Compound; System; Method; Remark; Energy of mixing from VCrCl6 and VCrBr6 as such sheets [meV/atom]
VCrBr5Cl; two-dimensional crystal; hybrid DFT (HSE06); doubtful: it includes the strain energy of another functional's geometry; -62.79